{"compound": "ordered Mg0.5Zn0.5Se", "space_group": "P-4m2", "system": "niobium substitutional on zinc, atomically ordered alloy", "method": "DD-RSH-CAM", "remark": "less sure for a partly filled d or f shell", "trap level Et − Ev (2+/3+) [eV]": 0.34, "trap depth Ec − Et (2+/3+) [eV]": 3.42, "trap level Et − Ev (1+/2+) [eV]": 0.93, "trap depth Ec − Et (1+/2+) [eV]": 2.82, "trap level Et − Ev (0/1+) [eV]": 2.85, "trap depth Ec − Et (0/1+) [eV]": 0.91}
{"compound": "excess W atom dissolved in methylated organosilicate (SiCOH), one –CH3 per Si", "system": "mean of per-cell minimum-energy sites", "method": "DD-PBE0 on r2SCAN geometries", "remark": "not checked against measurements; the glass is a bond-switching model; this method may prefer other sites", "trap level Et − Ev (1+/2+) [eV]": 3.22}